- amorphous In-Ga mixed oxide with a molar In-to-Ga ratio of 3:1, nearest metal to an H on metal at an O vacancy holding one H (charge +1): LAK on r²SCAN geometries (remark: such values missed their lab check; a learned potential made the glass) size of the quadrupole coupling C_Q of ⁷¹Ga (mean over 7 sites where that is Ga) 15.0 MHz, size of the quadrupole coupling C_Q of ⁷¹Ga (lowest of 7 sites where that is Ga) 7.7 MHz, size of the quadrupole coupling C_Q of ⁷¹Ga (highest of 7 sites where that is Ga) 21.7 MHz, scatter (1σ) of the size of the quadrupole coupling C_Q of ⁷¹Ga (over 7 sites where that is Ga) 5.1 MHz
- am-InGaZnO4, metal with a share of the trapped electrons at an O vacancy holding one H (charge -1; with two electrons trapped on metals): HSE06 on r²SCAN geometries (remark: such values missed their lab check; a learned potential made the glass; some sites may ionize in a larger cell; some sites aren't minima in HSE06; some sites include a lasting rearrangement of the glass; most sites are probably less stable than at charge +1) size of the quadrupole coupling C_Q of ⁷¹Ga (mean over 25 sites where that is Ga) 21.6 MHz, size of the quadrupole coupling C_Q of ⁷¹Ga (lowest of 25 sites where that is Ga) 11.7 MHz, size of the quadrupole coupling C_Q of ⁷¹Ga (highest of 25 sites where that is Ga) 41.7 MHz, scatter (1σ) of the size of the quadrupole coupling C_Q of ⁷¹Ga (over 25 sites where that is Ga) 7.4 MHz
- am-Ga2O3, nearest metal to an H on metal at an O vacancy holding two H (charge +2): LAK on r²SCAN geometries (remark: such values missed their lab check; a learned potential made the glass) size of the quadrupole coupling C_Q of ⁷¹Ga (mean over 4 sites where that is Ga) 17.1 MHz, size of the quadrupole coupling C_Q of ⁷¹Ga (lowest of 4 sites where that is Ga) 11.6 MHz, size of the quadrupole coupling C_Q of ⁷¹Ga (highest of 4 sites where that is Ga) 27.7 MHz, scatter (1σ) of the size of the quadrupole coupling C_Q of ⁷¹Ga (over 4 sites where that is Ga) 7.3 MHz
- amorphous mixed oxide of indium, gallium and zinc in the atomic proportions 1:3:6, nearest metal to an H on metal at interstitial H (charge -1): DFT-r2SCAN (remark: such values missed their lab check; a learned potential made the glass; some sites include a lasting rearrangement of the glass; most sites probably have a lower form) size of the quadrupole coupling C_Q of ⁷¹Ga (highest of 7 sites where that is Ga) 23.5 MHz, scatter (1σ) of the size of the quadrupole coupling C_Q of ⁷¹Ga (over 7 sites where that is Ga) 3.7 MHz
- amorphous In-Ga-Zn oxide (In:Ga:Zn = 2:1:1), metal atom (of those within 4 Å) whose 1s level changes most at interstitial H (charge +1): LAK on r²SCAN geometries (remark: such values missed their lab check; a learned potential made the glass) size of the quadrupole coupling C_Q of ⁷¹Ga (mean over 4 sites where that is Ga) 21.1 MHz, size of the quadrupole coupling C_Q of ⁷¹Ga (lowest of 4 sites where that is Ga) 16.2 MHz, size of the quadrupole coupling C_Q of ⁷¹Ga (highest of 4 sites where that is Ga) 25.6 MHz, scatter (1σ) of the size of the quadrupole coupling C_Q of ⁷¹Ga (over 4 sites where that is Ga) 3.9 MHz
- amorphous mixed oxide of indium, gallium and zinc in the atomic proportions 2:3:1, metal with a share of the trapped electrons at an O vacancy holding one H (charge -1; with two electrons trapped on metals): LAK on r²SCAN geometries (remark: such values missed their lab check; a learned potential made the glass; most sites may ionize in a larger cell; most sites are probably less stable than at charge +1) size of the quadrupole coupling C_Q of ⁷¹Ga (mean over 5 sites where that is Ga) 23.8 MHz, size of the quadrupole coupling C_Q of ⁷¹Ga (lowest of 5 sites where that is Ga) 17.2 MHz, size of the quadrupole coupling C_Q of ⁷¹Ga (highest of 5 sites where that is Ga) 30.0 MHz, scatter (1σ) of the size of the quadrupole coupling C_Q of ⁷¹Ga (over 5 sites where that is Ga) 5.3 MHz
- amorphous In-Ga oxide (In:Ga = 1:1), metal atom (of those within 4 Å) whose 1s level changes most at an O vacancy (charge +2): LAK on r²SCAN geometries (remark: such values missed their lab check; a learned potential made the glass; some sites include a lasting rearrangement of the glass) size of the quadrupole coupling C_Q of ⁷¹Ga (mean over 6 sites where that is Ga) 18.3 MHz, size of the quadrupole coupling C_Q of ⁷¹Ga (lowest of 6 sites where that is Ga) 7.9 MHz, size of the quadrupole coupling C_Q of ⁷¹Ga (highest of 6 sites where that is Ga) 25.6 MHz, scatter (1σ) of the size of the quadrupole coupling C_Q of ⁷¹Ga (over 6 sites where that is Ga) 8.0 MHz
- amorphous Ga-Zn oxide (Ga:Zn = 1:2), metal with a share of the trapped electrons at an O vacancy holding one H (charge -1; with two electrons trapped on metals): DFT-r2SCAN (remark: such values missed their lab check; a learned potential made the glass; some sites include a lasting rearrangement of the glass; most sites are probably less stable than at charge +1) size of the quadrupole coupling C_Q of ⁷¹Ga (mean over 4 sites where that is Ga) 25.4 MHz, size of the quadrupole coupling C_Q of ⁷¹Ga (lowest of 4 sites where that is Ga) 19.5 MHz, size of the quadrupole coupling C_Q of ⁷¹Ga (highest of 4 sites where that is Ga) 32.5 MHz, scatter (1σ) of the size of the quadrupole coupling C_Q of ⁷¹Ga (over 4 sites where that is Ga) 5.4 MHz
- amorphous mixed oxide of indium, gallium and zinc in the atomic proportions 1:3:2, metal atom (of those within 4 Å) whose 1s level changes most at interstitial H (charge +1): LAK on r²SCAN geometries (remark: such values missed their lab check; a learned potential made the glass) size of the quadrupole coupling C_Q of ⁷¹Ga (highest of 8 sites where that is Ga) 35.7 MHz, scatter (1σ) of the size of the quadrupole coupling C_Q of ⁷¹Ga (over 8 sites where that is Ga) 9.7 MHz
- amorphous In-Ga mixed oxide with a molar In-to-Ga ratio of 1:2, nearest metal to an H on metal at an O vacancy holding one H (charge -1; with two electrons trapped on metals): HSE06 on r²SCAN geometries (remark: such values missed their lab check; a learned potential made the glass; some sites may ionize in a larger cell; most sites are probably less stable than at charge +1) size of the quadrupole coupling C_Q of ⁷¹Ga (mean over 4 sites where that is Ga) 24.1 MHz, size of the quadrupole coupling C_Q of ⁷¹Ga (lowest of 4 sites where that is Ga) 14.3 MHz, size of the quadrupole coupling C_Q of ⁷¹Ga (highest of 4 sites where that is Ga) 36.8 MHz, scatter (1σ) of the size of the quadrupole coupling C_Q of ⁷¹Ga (over 4 sites where that is Ga) 9.5 MHz
- amorphous Ga-Zn mixed oxide with a molar Ga-to-Zn ratio of 2:1, nearest metal to an H on metal at interstitial H (charge -1): LAK on r²SCAN geometries (remark: such values missed their lab check; a learned potential made the glass; most sites include a lasting rearrangement of the glass; most sites probably have a lower form) size of the quadrupole coupling C_Q of ⁷¹Ga (mean over 4 sites where that is Ga) 15.5 MHz, size of the quadrupole coupling C_Q of ⁷¹Ga (lowest of 4 sites where that is Ga) 9.6 MHz, size of the quadrupole coupling C_Q of ⁷¹Ga (highest of 4 sites where that is Ga) 27.0 MHz, scatter (1σ) of the size of the quadrupole coupling C_Q of ⁷¹Ga (over 4 sites where that is Ga) 7.8 MHz
- amorphous mixed oxide of indium, gallium and zinc in the atomic proportions 5:1:6, nearest metal to an H on metal at an O vacancy holding one H (charge +1): DFT-r2SCAN (remark: such values missed their lab check; a learned potential made the glass) size of the quadrupole coupling C_Q of ⁷¹Ga (mean over 4 sites where that is Ga) 14.8 MHz, size of the quadrupole coupling C_Q of ⁷¹Ga (lowest of 4 sites where that is Ga) 13.5 MHz, size of the quadrupole coupling C_Q of ⁷¹Ga (highest of 4 sites where that is Ga) 16.5 MHz, scatter (1σ) of the size of the quadrupole coupling C_Q of ⁷¹Ga (over 4 sites where that is Ga) 1.4 MHz
- amorphous mixed oxide of indium, gallium and zinc in the atomic proportions 3:1:1, metal with a share of the trapped electrons at an O vacancy holding one H (charge -1; with two electrons trapped on metals): DFT-r2SCAN (remark: such values missed their lab check; a learned potential made the glass; most sites may ionize in a larger cell; some sites include a lasting rearrangement of the glass; most sites are probably less stable than at charge +1) size of the quadrupole coupling C_Q of ⁷¹Ga (mean over 5 sites where that is Ga) 22.6 MHz, size of the quadrupole coupling C_Q of ⁷¹Ga (lowest of 5 sites where that is Ga) 16.6 MHz, size of the quadrupole coupling C_Q of ⁷¹Ga (highest of 5 sites where that is Ga) 35.6 MHz, scatter (1σ) of the size of the quadrupole coupling C_Q of ⁷¹Ga (over 5 sites where that is Ga) 7.8 MHz
- amorphous In-Ga mixed oxide with a molar In-to-Ga ratio of 1:5, metal with a share of the trapped electrons at interstitial H (charge -1; with two electrons trapped on metals): LAK on r²SCAN geometries (remark: such values missed their lab check; a learned potential made the glass; some sites include a lasting rearrangement of the glass; most sites are probably less stable than at charge +1) size of the quadrupole coupling C_Q of ⁷¹Ga (mean over 5 sites where that is Ga) 25.1 MHz, size of the quadrupole coupling C_Q of ⁷¹Ga (lowest of 5 sites where that is Ga) 19.2 MHz, size of the quadrupole coupling C_Q of ⁷¹Ga (highest of 5 sites where that is Ga) 34.2 MHz, scatter (1σ) of the size of the quadrupole coupling C_Q of ⁷¹Ga (over 5 sites where that is Ga) 5.7 MHz
- amorphous mixed oxide of indium, gallium and zinc in the atomic proportions 1:4:1, nearest metal to an H on metal at an O vacancy holding one H (charge +1): HSE06 on r²SCAN geometries (remark: such values missed their lab check; a learned potential made the glass) size of the quadrupole coupling C_Q of ⁷¹Ga (mean over 5 sites where that is Ga) 23.3 MHz, size of the quadrupole coupling C_Q of ⁷¹Ga (lowest of 5 sites where that is Ga) 20.3 MHz, size of the quadrupole coupling C_Q of ⁷¹Ga (highest of 5 sites where that is Ga) 27.3 MHz, scatter (1σ) of the size of the quadrupole coupling C_Q of ⁷¹Ga (over 5 sites where that is Ga) 3.2 MHz
- amorphous mixed oxide of indium, gallium and zinc in the atomic proportions 1:2:1, nearest metal to an H on metal at an O vacancy holding one H (charge +1): HSE06 on r²SCAN geometries (remark: such values missed their lab check; a learned potential made the glass; some sites include a lasting rearrangement of the glass) size of the quadrupole coupling C_Q of ⁷¹Ga (mean over 8 sites where that is Ga) 19.4 MHz, size of the quadrupole coupling C_Q of ⁷¹Ga (lowest of 8 sites where that is Ga) 4.0 MHz, size of the quadrupole coupling C_Q of ⁷¹Ga (highest of 8 sites where that is Ga) 30.6 MHz, scatter (1σ) of the size of the quadrupole coupling C_Q of ⁷¹Ga (over 8 sites where that is Ga) 9.0 MHz
- amorphous Ga-Zn oxide (Ga:Zn = 1:1), metal atom (of those within 4 Å) whose 1s level changes most at interstitial H (charge +1): LAK on r²SCAN geometries (remark: such values missed their lab check; a learned potential made the glass; some sites include a lasting rearrangement of the glass) size of the quadrupole coupling C_Q of ⁷¹Ga (mean over 5 sites where that is Ga) 15.9 MHz, size of the quadrupole coupling C_Q of ⁷¹Ga (lowest of 5 sites where that is Ga) 4.7 MHz, size of the quadrupole coupling C_Q of ⁷¹Ga (highest of 5 sites where that is Ga) 25.2 MHz, scatter (1σ) of the size of the quadrupole coupling C_Q of ⁷¹Ga (over 5 sites where that is Ga) 7.9 MHz
- amorphous Ga-Zn mixed oxide with a molar Ga-to-Zn ratio of 5:1, metal with a share of the trapped electrons at an O vacancy holding one H (charge -1; with two electrons trapped on metals): LAK on r²SCAN geometries (remark: such values missed their lab check; a learned potential made the glass; most sites are probably less stable than at charge +1) size of the quadrupole coupling C_Q of ⁷¹Ga (mean over 12 sites where that is Ga) 26.8 MHz, size of the quadrupole coupling C_Q of ⁷¹Ga (lowest of 12 sites where that is Ga) 13.8 MHz, size of the quadrupole coupling C_Q of ⁷¹Ga (highest of 12 sites where that is Ga) 38.9 MHz, scatter (1σ) of the size of the quadrupole coupling C_Q of ⁷¹Ga (over 12 sites where that is Ga) 7.1 MHz, size of the quadrupole coupling C_Q of ⁷¹Ga (mean over the 6 sites where it's bonded to 3 O) 31.7 MHz, size of the quadrupole coupling C_Q of ⁷¹Ga (mean over the 4 sites where it's bonded to 3 O and 1 H) 25.0 MHz
- amorphous mixed oxide of indium, gallium and zinc in the atomic proportions 4:1:1, metal with a share of the trapped electrons at an O vacancy (charge 0): DFT-r2SCAN (remark: such values missed their lab check; a learned potential made the glass; some sites aren't minima in HSE06) size of the quadrupole coupling C_Q of ⁷¹Ga (mean over 5 sites where that is Ga) 15.9 MHz, size of the quadrupole coupling C_Q of ⁷¹Ga (lowest of 5 sites where that is Ga) 11.6 MHz, size of the quadrupole coupling C_Q of ⁷¹Ga (highest of 5 sites where that is Ga) 20.7 MHz, scatter (1σ) of the size of the quadrupole coupling C_Q of ⁷¹Ga (over 5 sites where that is Ga) 3.2 MHz